Simulation summary

gas-phase reaction Al(CH3CH(CH2)CH3)Br2 → AlHBr2 + CH3C(CH2)CH3 by ωB97M-V//PBE0-D3(BJ) in PySCF (remark: this method missed its lab check) → 298 K enthalpy of reaction 117.0 kJ mol⁻¹
gas-phase reaction Mg(OtBu)2 → Mg(OH)(OtBu) + Me2C=CH2 by ωB97M(2)//PBE0-D3(BJ) (remark: not checked against measurements) → molar enthalpy of reaction, Δ_rH_m, at 298 K 61.7 kJ mol⁻¹